Simulation summary

crystal & symmetry & method & remark & energy of mixing from Sn6Se5 and Sn6Te5 in the C2/m structure [meV/atom] \\
\hline
Sn6Te4Se & C2, no. 5 & AM05 & doubtful: it includes the strain energy of another functional's geometry & 0.512 \\